Al at the Σ13 (510)[001] symmetric tilt grain boundary in fcc Cu, substituting for Cu, 1.02 solute atoms per nm² by r2SCAN meta-GGA => shortest Al-Cu distance 2.59 Å, Bader charge of the Al solute 1.30 e, expansion normal to the boundary, relative to the clean one 0.01 Å